Simulation summary

According to r²SCAN+D3(BJ)-ATM, Bi substituting for As in Pa3As4 in I-43d (1 in 16) has an average DOS within approximately ±0.4 eV of the Fermi level of 1.675 states/eV per atom.

According to r2SCAN, the (100) surface of NiAu5 in C2/m (13.1 Å film) has an average DOS within approximately ±0.2 eV of the Fermi level of 0.484 states/eV per atom.

According to r2SCAN, monoclinic Ca-Pt-In-Sn compound Ca$_{2}$Pt$_{2}$In$_{3}$Sn in Cm has an average DOS within approximately ±0.4 eV of the Fermi level of 0.347 states/eV per atom.

At the MACE-MPA-0 (machine-learned potential) level, the point defect Zr$_\text{Al}^{0}$ in tetragonal Zr-Ga-Al compound ZrGa$_{2}$Al in I$\bar{4}$m2 (relative to the pure elements, supercell of 36 atoms) shows an E$_{form}$ of 0.68 eV.